Computed values

* VAu2 (space group Immm): HSE06 (remark: not the ground state; doubtful: it relaxed to a cell whose proportions differ from the given one's by over 8%) longitudinal acoustic velocity (polycrystalline average) 3.366 km/s, v_t (polycrystal) 1.628 km/s, Debye temperature from elastic constants 210.8 K
* MgZrN2 (space group I41/amd): r²SCAN frequency of the lowest Γ-point optical mode (negative values denote imaginary frequencies) 175.8 1/cm